| Formula | Space group | Case | Functional | Remark | Result |
|---|---|---|---|---|---|
| MoAl2 | Cmcm | (001) surface, 9.2 Å film | HSE06 | - | DOS within ~0.2 eV of E<sub>F</sub> 0.507 states/eV per atom |
| RbLiMoO<sub>4</sub> | P6<sub>3</sub> | - | PBEsol | doubtful | conduction-band effective mass 5.07 m_e |
| InVO<sub>4</sub>-V | - | Ag<sub>In</sub>, sublattice concentration 1/4 | PBEsol | - | substitution energy 4.91 eV |
| K<sub>2</sub>CdGeO<sub>4</sub>(100) slab | I-4 | thickness t = 8.8 Å | HSE06 | - | calculated minimum direct energy gap 3.535 eV |
| Ti<sub>2</sub>Ta | P2<sub>1</sub>/m | Hf<sub>Ti</sub> (site 1 of 8), sublattice concentration 1/32 | r²SCAN+SOC | doubtful: it includes the strain energy of another functional's geometry | substitution energy 0.05 eV |
| ε-InSe | - | Au<sub>Se</sub> (site 1 of 2), sublattice concentration 1/16 | optB88-vdW | - | maximum spin magnetic moment on a single atom 0.098 Bohr magnetons |
| Cs<sub>2</sub>PtF<sub>4</sub>Br<sub>2</sub> | I4/mmm | - | PBEsol | - | volume 23.5 A^3/atom |
| LaNiBi | F-43m | (110) surface, 11.7 Å film | PBEsol | - | electron affinity 3.39 eV |
| CaPb<sub>2</sub>SnTe<sub>4</sub> | P2/m | neutral Sn<sub>Te</sub> (next to 1 Ca, 3 Pb and 2 Sn), 32-site supercell | DD-PBE0 | doubtful: the moment doesn't fit the electron count, so bands are partly filled on this k-mesh | calculated max. energy gap near E<sub>F</sub> 0.510 eV; calculated energy of the lowest unoccupied state relative to the highest occupied state 0.000 eV; total spin moment per cell 1 Bohr magnetons; maximum spin magnetic moment on a single atom 0.166 Bohr magnetons |
| Ti<sub>8</sub>PdNi<sub>3</sub> | P4/mmm | - | r2SCAN | - | DOS within ~0.4 eV of E<sub>F</sub> 0.789 states/eV per atom |
| Mg<sub>2</sub>SeTe(110) slab | P4/mmm | thickness t = 14.3 Å | HSEsol | doubtful: it includes the strain energy of another functional's geometry | surface energy per unit area 0.27 J/m² |
| CdHg2ZnS4 | P3m1 | - | MACE-MPA-0 (machine-learned potential) | - | wavenumber of the lowest-lying optical phonon at the Brillouin zone centre (negative if imaginary) 22.94 cm⁻¹ |
| Fe<sub>2</sub>CoAl(110) slab | F-43m | thickness t = 4.0 Å | r2SCAN | - | surface energy per unit area 2.20 J/m² |
| Ag<sub>2</sub>SiS<sub>3</sub> | Cmc2<sub>1</sub> | - | PBEsol | - | onset energy of strong light absorption (abs. coeff. 10/μm) 2.306 eV; reflectance at 589 nm 28.60 %; optical constant n at 589 nm 3.277; extinction coefficient at 589 nm 0.256; optical constant n at 193 nm 2.114; extinction coefficient at 193 nm 1.711 |
| rhombohedral Al<sub>4</sub>C<sub>3</sub> | - | vanadium-for-aluminum substitution (4-fold site), sublattice concentration 1/36 | AM05 | doubtful: it includes the strain energy of another functional's geometry | substitution energy 1.62 eV |
| rhombohedral Bi | R-3m | Cd<sub>Bi</sub>, sublattice concentration 1/32 | LDA | doubtful: it relaxed to a cell whose proportions differ from the given one's by over 8% | substitution energy 0.62 eV |
| SrFeO<sub>2</sub>Cl(110) slab | C2/m | thickness t = 10.8 Å | HSE12s | not the ground state | total magnetic moment per atom 1.00 μB per atom |
| V2FePt3 | - | (010) film, about 11 Å thick ({110} on the underlying tetragonal axes) | rMS-RPBEl | not the ground state; doubtful | work function 4.63 eV |
| ScZn<sub>2</sub>SbO<sub>6</sub> | R3 | - | HSE06 | - | calculated max. energy gap near E<sub>F</sub> 4.520 eV; calculated energy of the lowest unoccupied state relative to the highest occupied state 4.520 eV |
| SnPb<sub>2</sub>TeO<sub>4</sub>Br<sub>2</sub> | Amm2 | - | MS2 | - | conduction-band effective mass 0.32 m_e |
| HfSn<sub>3</sub>S<sub>4</sub>Se<sub>4</sub> | P3m1 | neutral V<sub>Sn</sub> (site 1 of 3), 36-site supercell | r²SCAN+D3(BJ) | - | calculated max. energy gap near E<sub>F</sub> 0.971 eV; calculated energy of the lowest unoccupied state relative to the highest occupied state 0.971 eV |
| Pt<sub>2</sub>Pd(110) slab | I4/mmm | thickness t = 3.9 Å | r2SCAN | - | work function 5.58 eV |
| Nb<sub>5</sub>W | Cmmm | neutral V<sub>Nb</sub> (next to 4 Nb and 4 W), 24-site supercell | HSE06 | - | DOS within ~0.4 eV of E<sub>F</sub> 0.975 states/eV per atom |
| OsK2RbO4 | I-4m2, #119 | - | r2SCAN | - | total magnetic moment per atom 0.12 μB per atom |